| Formula | System | Theory | Remark | Mean ICOHP in the starting surface of the aluminum–oxygen back bonds that remain intact, surface Al subsequently bonded to 2 added F [eV] | Mean ICOHP of remaining aluminum–oxygen back bonds after the modification at surface Al attached to 2 added F [eV] |
|---|---|---|---|---|---|
| initially clean α-Al2O3(0001) slab in which 7.3 oxygen atoms per nm² have each been exchanged for 2 F | 1.37 nm^2 surface supercell | r2SCAN+rVV10 | a rebuilt layer, which a real surface needn't reach; from a provisional projection | -5.43 | -5.03 |